{"formula": "monoclinic HfO₂", "sg": "P2₁/c, monoclinic", "case": "(Si_{Hf}–Si_{Hf}) defect complex, charge -1, spin 1/2, about C1 symmetry, nucleus: O with 1 Si at 1.70 Å and 2 Hf at 2.11 to 2.15 Å, 1.7 Å from the atom with the most spin", "xc": "PBEsol on HSE06 geometries", "remark": "this charge is never the stable one", "isotropic ¹⁷O HFCC [MHz]": -27.1, "anisotropic part b of the ¹⁷O hyperfine interaction (A∥ = a_iso + 2b) [MHz]": -7.71, "¹⁷O C_Q [MHz]": 2.15, "atomic spin population (Voronoi partitioning) [electrons]": 0.048}
{"formula": "α-Al2O3", "sg": "R-3c", "case": "Ga on Al's site next to Zn on Al's site, charge 0, spin 1/2, about C1 symmetry, nucleus: O with 2 Al at 1.81 to 1.89 Å, 1 Zn at 1.91 Å and 1 Ga at 2.01 Å, 4.1 Å from the atom with the most spin", "xc": "PBEsol on HSE06 geometries", "remark": "HSE06, which gave the structure, may spread the hole too far", "isotropic ¹⁷O HFCC [MHz]": -10.3, "anisotropic part b of the ¹⁷O hyperfine interaction (A∥ = a_iso + 2b) [MHz]": -15.3, "¹⁷O C_Q [MHz]": 2.68, "atomic spin population (Voronoi partitioning) [electrons]": 0.093}